DFT results

At the r2SCAN meta-GGA level, TlCuZrTe3 (space group P21/m) (remark: without LO-TO splitting) shows a highest zone-center phonon of 211 cm⁻¹.
At the r2SCAN meta-GGA level, AgYS₂ (space group R-3m) (remark: without LO-TO splitting) shows a highest zone-center phonon of 277 cm⁻¹.
At the r2SCAN meta-GGA level, cubic perovskite TaKO₃ (remark: without LO-TO splitting) shows a highest zone-center phonon of 531 cm⁻¹. When it is measured, the highest zone-centre phonon is 838 cm⁻¹ (cubic perovskite, 295 K, infrared reflectance).
According to r2SCAN meta-GGA, Sr₅As₃O₁₂Cl (space group P6₃/m) (remark: without LO-TO splitting) has a highest zone-center phonon of 881 cm⁻¹.